First-principles data

H interstitial in amorphous InGaZnO4 (cooling rate 3 K/ps), mean for oxygen sites bound to 3 Ga by DFT (r2SCAN) (remark: a learned potential made the glass; not checked against measurements) => E − ⟨E⟩ over O sites at q = +1 0.28 eV